{"compound": "(111)-oriented silicon with H termination (1 H per surface Si)", "system": "reaction Si-H* + Si2Cl6 → Si-Si(SiCl3)Cl2* + HCl (ligand exchange on a hydrogen-ended surface; SiCl3 = trichlorosilyl), 1.15 nm² supercell", "method": "transition-state theory on rev-vdW-DF2//r²SCAN+rVV10", "remark": "not checked against measurements", "log10 of the rate constant of crossing the barrier in s⁻¹ (from the adsorbed state, 300 °C)": -6.2, "log10 of the rate constant of crossing the barrier in s⁻¹ (from the adsorbed state, 400 °C)": -3.4}
{"compound": "Al2O3/cation-terminated In0.5Ga0.5As(001)", "system": "In atom (bonded to 3 As at 2.67 to 2.72 Å and 1 In at 3.08 Å; 2.2 Å from the defect's centre; 6.1 Å into the In0.5Ga0.5As from the interface) at an As vacancy (charge +1; 4.8 Å into the In0.5Ga0.5As from the interface) in a stack", "method": "HSE06 ΔSCF", "remark": "atoms' shifts narrowly missed their lab check; one small model of the interface; the alloy is an ordered stand-in", "core-level In 3d binding-energy shift (relative to the mean line inside the In0.5Ga0.5As without the defect) [eV]": 0.24}
{"compound": "amorphous SiO2 surface model (OH coverage = 4.1 nm⁻²)", "system": "band of the C-H stretch of CH2 bonded to C and N (the lower in wavenumber of 2 such; one mode per cell) at the reacting site after the step O-H* + Hf(NEtMe)4 → O-Hf(NEtMe)3* + HNEtMe, cell area 1.5 nm²", "method": "rev-vdW-DF2", "remark": "such values missed their lab check in r2SCAN+rVV10; one small patch, and a learned potential made the glass; the product may have lower forms", "harmonic wavenumber [cm-1]": 2852}
{"compound": "cyclo[C(CH2)CHCHCHCH]* on Si-terminated HfSi(210) (b < c < a setting)", "method": "detailed balance with unit sticking on rev-vdW-DF2", "remark": "this method missed its lab check on binding energies", "log10 of the desorption rate constant in s⁻¹ (200 °C)": -7.2, "log10 of the desorption rate constant in s⁻¹ (300 °C)": -2.7, "log10 of the desorption rate constant in s⁻¹ (400 °C)": 0.4}
{"compound": "aqueous-phase reaction of SiF3-OH with water that breaks the Si–O bond", "system": "model with 3 extra explicit waters, reacting associatively in pure water", "method": "B3LYP-D4/C-PCM", "remark": "this method missed its lab check", "Gibbs energy rise at 25 °C (between the two points that set ωB97M-V's barrier) [kJ/mol]": 11.5}
{"compound": "the aqueous conversion of [Co(C3H4N2)(H2O)5]²⁺ (octahedral, quartet, ligand bound by 1 ring N, protonated at ring N) to [Co(C3H4N2)(H2O)4]²⁺ (trigonal bipyramidal, quartet, ligand bound by 1 ring N, protonated at ring N)", "system": "balanced by liquid water; ligand, in any protonation state: imidazole", "method": "LC-ωPBE-D3(BJ)/SMD//B3LYP-D4 with no outer waters", "remark": "not checked against measurements", "standard Gibbs energy change at 25 °C [kJ/mol]": 16.5}
{"compound": "non-crystalline Si3N4 with 4.3 surface NH2 and 4.3 surface NH per square nanometer", "system": "reaction WF6 → WF5* + F* at a full inhibitor layer of acetic acid (bound by AcOH + NH2* → C2H3O2* + NH3; 4.3 per nm²), less one molecule per cell,, 1.16 nm² periodic slab, gas held at 10 Pa", "method": "transition-state theory on optB88-vdW//r²SCAN+rVV10", "remark": "not checked against measurements; its edge-sharing tetrahedra may be unusually reactive; one patch of a glass that a learned potential made; the slab has a lower form; with estimated vibrations", "Arrhenius activation energy of the reaction from the adsorbed state (400 °C) [eV]": 0.73, "log10 of the rate constant of the reaction from the adsorbed state in s⁻¹ (400 °C)": 7.3, "log10 of the reverse rate constant in s⁻¹ (400 °C)": 4.2, "log10 of the forward rate per site in s⁻¹, ignoring the reverse reaction (400 °C)": -0.7}
{"compound": "three-reactant thermal ALD of ruthenium on the Ru(0001) facet, with a RuF5 dose, then a CH3CH2I dose, then a H2 dose", "system": "doses: 10 Pa for 2 s then 100 Pa for 10 s then 100 Pa for 10 s, with 5 s purges", "method": "a mean-field microkinetic model on RPBE//rev-vdW-DF2 (worse than guessing on published processes)", "remark": "this model missed its lab check; no growth of Ru; that may be false, as this functional puts deposition too far uphill", "net Ru growth per cycle (100 °C) [atoms/nm²]": 0.00, "net Ru growth per cycle (200 °C) [atoms/nm²]": 0.00, "net Ru growth per cycle (300 °C) [atoms/nm²]": 0.00}
{"compound": "insertion B(CH3)3(g) + SiH2(g) → CH3B(CH3)SiH2CH3(g)", "method": "collision theory for hard spheres 5 Å across", "remark": "not checked against measurements; no saddle was found, and the real rate may be far lower; may be far slower at low pressure", "log10 of an upper bound on the rate constant in cm³ molecule⁻¹ s⁻¹ (100 °C, high-pressure limit)": -9.3, "log10 of an upper bound on the rate constant in cm³ molecule⁻¹ s⁻¹ (200 °C, high-pressure limit)": -9.3, "log10 of an upper bound on the rate constant in cm³ molecule⁻¹ s⁻¹ (300 °C, high-pressure limit)": -9.2, "log10 of an upper bound on the rate constant in cm³ molecule⁻¹ s⁻¹ (400 °C, high-pressure limit)": -9.2}
{"compound": "amorphous In-Zn oxide (In:Zn = 1:3)", "system": "In atom (bonded to 5 O; 2.18 Å from the defect) at an O vacancy (charge +2; the missing O was bonded to 1 In and 3 Zn; nearest metals Zn at 2.1 Å, In at 2.2 Å, Zn at 2.3 Å, Zn at 2.4 Å and In at 3.4 Å)", "method": "HSE06 on r²SCAN geometries", "remark": "such values missed their lab check, which had only other elements; a learned potential made the glass; includes a lasting rearrangement of the glass", "quadrupole coupling C_Q of ¹¹⁵In [MHz]": 238}
{"compound": "the gas-phase dissociative ionization e⁻ + RhCp(C2H4) → Rh(C2H4) + Cp⁺ + 2 e⁻", "method": "PBE0-D3(BJ)//ωB97X-D3(BJ)", "remark": "not checked against measurements", "thermochemical threshold energy at 0 K [eV]": 11.38}
{"compound": "TiSi2", "space_group": "Cmcm", "system": "jump of one host Si atom into a neighboring Si vacancy, 2.51 Å jump with fractional vector 0.5, 0, 0.5, from the 4c Si site whose nearest neighbor is Si at 2.51 Å to an equivalent one", "method": "RPBE + a wind-force scattering model", "remark": "the same calculation in r2SCAN missed its lab check; the scattering model may not suit this case; its sign is often wrong in transition metals", "electron-wind coefficient K, the wind's effective charge times the resistivity (negative if pushed along the electron flow) (current along the jump) [μΩ cm]": -139}
{"compound": "low-density a-InGaZnO4 (5.24 g/cm³) with interstitial H", "system": "N = 168 atoms, sample 6, E_F − E_CBM = 0, with respect to ½H2", "method": "HSE06", "remark": "a learned potential made the glass; the activation energy is too high, to judge by measurements", "lowest formation energy plus long-range migration barrier (charge +1) [eV]": 0.60}
{"compound": "D022 Al3Ti(112) under a thin melt-quenched TiN layer", "system": "44×10¹⁸ atoms/m² layer, arithmetic mean of 2 samples, lateral supercell area 110 Å²", "method": "r²SCAN + Boltzmann transport", "remark": "this method missed its lab check on pure metals; a learned potential made the layer; so thin a layer can crystallize, which makes the result depend on the cell", "diffuseness 1 - p of electron scattering (share of drift momentum lost, 0 if specular)": 0.889, "added resistivity times thickness per surface of a thick film (averaged over current directions) [μΩ cm nm]": 22.44, "added resistivity times thickness per surface of a thick film (current along [11-1]) [μΩ cm nm]": 26.48, "added resistivity times thickness per surface of a thick film (current along [1-10]) [μΩ cm nm]": 18.41}
{"compound": "gaseous BeMe2", "system": "name: dimethylberyllium", "method": "binary-encounter-Bethe (BEB) theory on Hartree-Fock orbitals with an ωB97M-V threshold", "remark": "not checked against measurements", "peak total electron-impact ionization cross section [Å²]": 8.08, "electron energy at the peak of the ionization cross section [eV]": 69}
{"compound": "α-AlF3(11-20) slab", "system": "reaction AlH* + F* + H2(g) → AlH2* + HF(g) at a top Al atom (originally bonded to 5 F), 1.39 nm² surface cell", "method": "rev-vdW-DF2//r²SCAN+rVV10", "remark": "not checked against measurements", "reaction energy of the ligand's uptake [eV]": 2.16}
{"compound": "α-alumina", "system": "aluminum-site bismuth, ground-state structure at each charge state q", "method": "HSE06", "remark": "not checked against measurements", "lowest principal value of the elastic dipole (positive if it expands the crystal) (charge 0) [eV]": 18.3, "middle principal value of the elastic dipole (positive if it expands the crystal) (charge 0) [eV]": 31.8, "highest principal value of the elastic dipole (positive if it expands the crystal) (charge 0) [eV]": 31.8}
{"compound": "ligand exchange reaction [In(H2O)6]³⁺ + CH2N5⁻ → [In(CH3N5)(OH)(H2O)4]²⁺ + H2O in water", "system": "ligand, in any protonation state: 5-aminotetrazolate", "method": "ωB97M-V/C-PCM//B3LYP-D4 with no outer waters", "remark": "the same calculation in ωB97M-V/SMD missed its lab check", "log10 of the binding constant at 25 °C": 21.5}
{"compound": "4H-silicon carbide", "system": "silicon-site chromium, 4H polytype, charge -2, spin 2, on the quasi-cubic site of Si, about C3v symmetry, nucleus: Si with 4 C at 1.81 to 1.90 Å, 3.08 Å from the atom with the most spin, mean of 6 alike", "method": "r²SCAN on HSE06 geometries", "remark": "the isotropic part lacks core polarization", "isotropic ²⁹Si hyperfine coupling a [MHz]": -12.1, "axial ²⁹Si hyperfine coupling b (A∥ = a + 2b) [MHz]": -0.41}
{"compound": "bare TiN(100)", "system": "reaction [C4H9S]* + WCl5 → Cl* + [C4H9S]WCl4 at a full inhibitor layer of butanethiol (bound by BuSH → C4H9S* + ½ H2; 5.6 per nm²), less one molecule per cell,, 1.78 nm² cell", "method": "rev-vdW-DF2//r²SCAN+rVV10", "remark": "not checked against measurements; from a constrained structure, not a true saddle; the reference layer relaxed to a lower form; the top may be a constrained point on the way into the layer", "transition-state energy (relative to the separated reactants) [eV]": 0.41}
{"compound": "He + Pd system (two neutral atoms in free space)", "system": "most stable electronic state found within the spin-unrestricted approach", "method": "scalar-relativistic r²SCAN", "expectation value of S² (1.3 Å apart)": 0.00, "expectation value of S² (1.4 Å apart)": 0.00, "expectation value of S² (1.5 Å apart)": 0.00, "expectation value of S² (1.6 Å apart)": 0.00, "expectation value of S² (1.8 Å apart)": 0.00, "expectation value of S² (2 Å apart)": 0.00}
{"compound": "CH2CO on Rh(111)", "method": "detailed balance with unit sticking on r²SCAN+rVV10//rev-vdW-DF2", "remark": "the same calculation in rev-vdW-DF2 missed its lab check on binding energies; the slab's lower magnetic state isn't used", "log10 of the desorption rate constant in s⁻¹ (200 °C)": -3.7, "log10 of the desorption rate constant in s⁻¹ (300 °C)": 0.0, "log10 of the desorption rate constant in s⁻¹ (400 °C)": 2.6}
{"compound": "gaseous AsPhCl2", "system": "name: dichloro(phenyl)arsine", "method": "binary-encounter-Bethe (BEB) theory on Hartree-Fock orbitals with an ωB97M-V threshold", "remark": "not checked against measurements", "total electron-impact ionization cross section at 10 eV [Å²]": 0.110, "total electron-impact ionization cross section at 12 eV [Å²]": 0.979, "total electron-impact ionization cross section at 15 eV [Å²]": 3.25, "total electron-impact ionization cross section at 20 eV [Å²]": 8.00, "total electron-impact ionization cross section at 30 eV [Å²]": 14.8, "total electron-impact ionization cross section at 50 eV [Å²]": 20.4}
{"compound": "amorphous indium-gallium oxide (1:5 In:Ga)", "system": "O atom (bonded to 1 In and 2 Ga; 1.68 Å from the defect) at an O vacancy (charge +2; the missing O was bonded to 1 In and 3 Ga; nearest metals In at 2.0 Å, Ga at 2.2 Å, Ga at 2.4 Å, Ga at 2.8 Å and Ga at 3.3 Å)", "method": "r2SCAN", "remark": "such values missed their lab check; a learned potential made the glass; includes a lasting rearrangement of the glass", "quadrupole coupling C_Q of ¹⁷O [MHz]": 6.20, "field-gradient asymmetry η": 0.36}